Computed values

monoclinic Li$_3$HF$_2$ (space group No. 15) by DFT-LDA → volume 7.8 Å³/atom
ZnGa2SeSTe2 (space group P1, #1), -1% (100) biaxial strain by DFT (PBEsol) → lowest optical phonon at the zone centre (negative if imaginary) 66.60 cm⁻¹